Ruthenium in an interstitial position (Ru_i) in alpha-Al2O3 (R-3c) (charge 0, spin 1, about S6 symmetry, nucleus: Ru with 2 Al at 2.20 Å and 6 O at 2.22 Å, part of the defect and with the most spin) was studied in r2SCAN on HSE06 geometries (remark: the ground state is unsure), where its Voronoi atomic spin population ρ equals 1.584 electrons.
Within PBEsol on HSE06 geometries, the vacancy-magnesium pair (Va_P–Mg_Ga) in GaP (charge -1, spin 1/2, about Cs symmetry, nucleus: Ga with 3 P at 2.38 to 2.41 Å, with the most spin) is found to have a Voronoi atomic spin population ρ of 0.318 electrons.
O on P's site next to S on P's site in zinc-blende InP (F-43m) (charge +1, spin 1/2, about Cs symmetry, nucleus: In with 1 O at 2.31 Å, 2 P at 2.58 Å and 1 S at 2.72 Å, with the most spin) was studied in hybrid DFT (HSE06) (remark: this charge is never the stable one), where its Voronoi atomic spin population ρ equals 0.157 electrons, its net s-electron spin within the atom's projector augmented-wave sphere equals 0.080 electrons and its spin-up minus spin-down p occupation in the atom's PAW sphere equals 0.051 electrons.
Within r2SCAN on HSE06 geometries, Au on Si's site next to interstitial vanadium (V, which isn't a vacancy) in diamond cubic Si (Fd-3m) (charge -1, spin 3/2, about C3v symmetry, nucleus: Si with 4 Si at 2.35 to 2.36 Å, 6.09 Å from the atom with the most spin, mean of 6 alike) (remark: sensitive to the k-mesh) is found to have a Voronoi atomic spin population ρ of -0.008 electrons.
Within r2SCAN on HSE06 geometries, the phosphorus-aluminum pair (P_Si–Al_Si) in Si2N2O (Cmc21) (charge -1, spin 1/2, about C1 symmetry, nucleus: Si with 1 O at 1.62 Å and 3 N at 1.70 to 1.72 Å, 3.03 Å from the atom with the most spin) (remark: this charge is never the stable one) is found to have a Voronoi atomic spin population ρ of 0.011 electrons.
La on Hf's site next to Sc on Hf's site in HfZrO4 (Pc) (polar orthorhombic phase, Hf and Zr in alternate (001) planes, charge -1, spin 1/2, about C1 symmetry, nucleus: Sc with 7 O at 2.06 to 2.31 Å, part of the defect, 2.1 Å from the atom with the most spin) was studied in PBEsol on HSE06 geometries (remark: this charge is never the stable one), where its Voronoi atomic spin population ρ equals -0.007 electrons.
Silicon-site iridium (Ir_Si) in zinc-blende SiC (3C polytype, charge 0, spin 1/2, about Cs symmetry, nucleus: C with 4 Si at 1.88 to 1.89 Å, 4.77 Å from the atom with the most spin, mean of 2 alike, the 4th highest in isotropic coupling's size of 4 such) was studied in r2SCAN on HSE06 geometries (remark: probably depends on the cell's size), where its Voronoi atomic spin population ρ equals 0.007 electrons.
Zinc-site nickel (Ni_Zn) in ZnO (charge 0, spin 1, about Cs symmetry, nucleus: Ni with 4 O at 1.96 to 1.99 Å, part of the defect and with the most spin) was studied in r2SCAN on HSE06 geometries, where its Voronoi atomic spin population ρ equals 1.719 electrons.
Within hybrid DFT (HSE06), the tungsten-sulfur pair (W_Hf–S_O) in monoclinic HfO2 (P21/c) (charge +1, spin 1/2, on the O site with 4 Hf at a mean 2.20 Å, about C1 symmetry, nucleus: Hf with 7 O at 2.03 to 2.25 Å, 3.27 Å from the atom with the most spin, mean of 2 alike) is found to have a Voronoi atomic spin population ρ of 0.006 electrons and a d contribution to the site's PAW-sphere spin magnetisation of 0.004 electrons.
Au on Ge's site in diamond-cubic Ge (Fd-3m) (at the measured lattice, charge 0, spin 1/2, about Cs symmetry, nucleus: Au with 4 Ge at 2.42 to 2.48 Å, part of the defect, 2.48 Å from the atom with the most spin) was studied in r2SCAN on HSE06 geometries (remark: sensitive to the k-mesh), where its Voronoi atomic spin population ρ equals 0.143 electrons.
Within PBEsol on HSE06 geometries, gallium-site rhodium (Rh_Ga) in GaN (charge -1, spin 3/2, about C3v symmetry, nucleus: Rh with 4 N at 2.13 Å, part of the defect and with the most spin) is found to have a Voronoi atomic spin population ρ of 1.859 electrons.
Within PBEsol on HSE06 geometries, the gallium-arsenic pair (Ga_Si–As_Si) in alpha-quartz SiO2 (P3221) (charge -1, spin 1/2, about C1 symmetry, nucleus: Si with 4 O at 1.60 to 1.63 Å, 2.96 Å from the atom with the most spin) (remark: this charge is never the stable one) is found to have a Voronoi atomic spin population ρ of 0.003 electrons.